When an In atom (with a share of the trapped electrons; neighbours O at 2.21, 2.31 and 2.37 Å; nearest metal In at 3.52 Å; 2.91 Å from the defect) at interstitial H (charge -1; as a hydroxyl; nearest metals Ga at 2.4 Å, Zn at 2.7 Å, In at 2.7 Å, In at 2.9 Å and Ga at 2.9 Å) in a-InGaZnO4 (low density, 4.75 g/cc) is calculated with HSE06 ΔSCF on r2SCAN geometries (remark: not checked against measurements; a learned potential made the glass; it may ionize in a larger cell; metals trap two of the electrons, and in HSE06 such forms are almost never as stable as charge +1; without the cell's charged background, about 0.2 eV higher per unit of positive charge), the In 3d XPS binding energy shift vs. the mean over In atoms in the defect-free film is -1.33 eV.